Computed values

With DFT-HSE06, we obtain for an N-site dangling bond with two Si back-bonds occupied by Se instead of N, near the Si2N2O/Si(001) interface (0.4 Å into the amorphous Si2N2O from interface 1) (remark: one site in one model; shallow levels aren't counted) a stable charge across the gap of Si of 0.00 e.